DFT results

Crystal & Space group & System & Functional & Average volume per atom [Å³ per atom] \\
\hline
GeN$_8$Si$_2$Sn$_3$ & Pm, monoclinic & under biaxial strain of -1.6% in the (010) plane & SevenNet-0 (machine-learned potential) & 13.8 \\